Computed values

When Cu2 In1 O4 Sc1 [C2/m] (+1% biaxial strain parallel to (010)) is calculated with DFT (r2SCAN), the theoretical direct band gap is 1.536 eV.
We ran GW (G0W0@PBE) on ecandrewsite (ZnTiO<sub>3</sub>) and found that its theoretical direct band gap is 4.837 eV. In experiments on ZnTiO3 (R-3), the band gap is 3.1 eV.